{"compound": "ordered VMoGe1.5Si2.5", "space_group": "Amm2", "system": "W on the vanadium site (next to 3 Ge and 7 Si), site fraction 1/6", "method": "r²SCAN", "substitution energy [eV]": 0.29}
{"compound": "Hf2ZrC2", "space_group": "R-3m", "system": "Sc on the Zr site, site fraction 1/7", "method": "r²SCAN", "substitution energy [eV]": 0.63}